Calculated properties

HISS predicts that Ta2Co6B (Fm-3m, #225) has a max. atomic spin moment ms of 1.104 μB.
DFT-HSE06 predicts that a (11-20)-oriented surface of HfTiN (P3m1, #156) (slab thickness = 12.4 Å) has a density of states within about 0.2 eV of the Fermi energy of 0.428 states/eV per atom.
DFT (LDA) gives a (010)-oriented surface of InGa2P2Sb (Imm2, #44) (slab thickness = 4.1 Å) (remark: doubtful: it includes the strain energy of another functional's geometry) a γ_surf of 0.61 J m-2.
r2SCAN+SOC gives a neutral Te vacancy (site 4 of 4) in NbWTe4 (P-3m1) (48-atom cell) (remark: doubtful: the cells may differ in a second way, such as a distortion that only some of them made, so their differences needn't come from the stated change) a density of states within about 0.4 eV of the Fermi energy of 0.331 states/eV per atom.
DFT-r2SCAN predicts that the (001) surface of Au5Zn2Al2 (C2/m) (5.2 Å film) (remark: doubtful) has an electron work function of 4.63 eV.
DFT-PBEsol predicts that the point defect N_{O} (4-fold site) in Ti3O4 (I4/mmm, #139) (substitution level 1/20) has a substitution energy of 2.20 eV.
evGW0@r2SCAN predicts that AlAsS4 (I-4) has a calculated E_gap of 3.60 eV.
DFT-PBEsol predicts that the (100) surface of NiAu5 (C2/m) (4.4 Å film) (remark: doubtful: the cell's symmetry or starting geometry may have kept it from a lower structure) has a density of states within about 0.2 eV of the Fermi energy of 0.740 states/eV per atom.
DFT-PBEsol predicts that KCdSbCl6 (P312, #149) has a lowest Γ-point phonon frequency excluding acoustic modes (imaginary reported as negative) of 29.76 cm^-1.
DFT-r2SCAN predicts that the point defect Li_{Au} (next to 8 Au, 3 In and 1 Pd) in PdAu3In2 (C2/m, #12) (substitution level 1/18) (remark: doubtful: the k-mesh, or the interpolation on it, may be too coarse) has a lattice parameter a of 13.06 angstrom, a b-axis lattice constant of 3.911 angstrom, a cell length c of 9.677 angstrom and a mean dopant–neighbour distance over the 12 closest atoms of 2.944 angstrom.
DFT-PBEsol gives Sr3Pt4Ga7 (P-1, #2) a lattice parameter a of 4.360 angstrom, a b-axis lattice constant of 8.287 angstrom and a cell length c of 8.537 angstrom.
DFT-PBEsol predicts that the point defect Vac_{Al}^{0} in TiVAl2 (P4/mmm, #123) (36-atom supercell, referenced to the pure elements) has a formation energy E_f of 2.92 eV.
HISS predicts that VPd (Pnma, #62) has a density of states within about 0.4 eV of the Fermi energy of 0.711 states/eV per atom.
PET-OMat-S (machine-learned potential) gives Zr4Ti4CuAg3 (Cm, #8) a transverse acoustic velocity vT in polycrystalline form of 2.443 km/s and a ΘD (elastic) of 305.5 K.
PBEsol+D3(BJ) gives K2Rb3AuO2Te (Pmm2, #25) a formation enthalpy of -1.09 eV/atom.
DFT-r2SCAN gives the point defect Sn_{Ta} in TaPd2 (Immm, #71) (substitution level 1/9) a lattice parameter a of 2.970 angstrom, a b-axis lattice constant of 3.739 angstrom, a cell length c of 8.484 angstrom, a mean dopant–neighbour distance over the 12 closest atoms of 2.844 angstrom and a volume change per atom of 1.073 %.